SCAN+rVV10 predicts that a S atom occupying an O lattice site (S$_\text{O}$) (next to 1 Mg and 2 Ni) in Mg$_2$Ni$_3$O$_8$ (C2/m, no. 12) (substituted fraction x = 1/16) has a total spin moment per cell of 2 μB and a highest spin moment of any atom of 0.853 μB.
DFT (LDA) gives a B atom occupying a Si lattice site (B$_\text{Si}$) in orthorhombic Ba$_2$SiO$_4$ (Pnma, no. 62) (substituted fraction x = 1/4) a total spin moment per cell of 1 μB and a highest spin moment of any atom of 0.286 μB.
DFT (PBEsol) gives a neutral missing Mg atom (v$_\text{Mg}$) (site 1 of 3) in CaMg$_6$ZnO$_8$ (P4/mmm, no. 123) (32 atoms per supercell) (remark: doubtful: the moment doesn't fit the electron count, so bands are partly filled on this k-mesh) a total spin moment per cell of 1.778 μB and a highest spin moment of any atom of 0.193 μB.
vdW-DF-cx gives Mg substituting for Al in AgAlSSe (I212121) (1 in 8) (remark: doubtful) a total spin moment per cell of 0.379 μB and a highest spin moment of any atom of 0.072 μB.
DFT (r2SCAN) predicts that a neutral missing Ge atom (v$_\text{Ge}$) in ordered Ge$_{0.5}$Si$_{0.5}$O$_2$ (P2$_1$/c, no. 14) (36 atoms per supercell) has a total spin moment per cell of 3.999 μB and a highest spin moment of any atom of 0.603 μB.
DFT (LDA) predicts that a Re atom occupying a Cu lattice site (Re$_\text{Cu}$) in stannite-type Cu$_2$ZnGeSe$_4$ (substituted fraction x = 1/8) (remark: doubtful) has a total spin moment per cell of 0.385 μB and a highest spin moment of any atom of 0.173 μB.
DFT (r2SCAN) gives a Si atom occupying a P lattice site (Si$_\text{P}$) in a sheet of CrPO$_5$ (substituted fraction x = 1/4) a total spin moment per cell of 3 μB and a highest spin moment of any atom of 0.705 μB.
rVV10 gives a neutral missing Cl atom (v$_\text{Cl}$) (2-fold site) in GeFCl (P1, no. 1) (36 atoms per supercell) a total spin moment per cell of 1 μB and a highest spin moment of any atom of 0.117 μB.